CoSiV (space group F-43m) by r2SCAN meta-GGA -> energy above the convex hull 20 meV per atom
In7Sn2 (space group P-31m) by r2SCAN meta-GGA -> energy above the convex hull 69 meV per atom
Cl3FrMnO2 (space group Pcca) by r²SCAN+U+rVV10 -> energy above the convex hull 183 meV per atom, density 3.76 g/cm³
AsIn2Sr5 (space group I4/mcm) by r2SCAN meta-GGA -> energy above the convex hull 98 meV per atom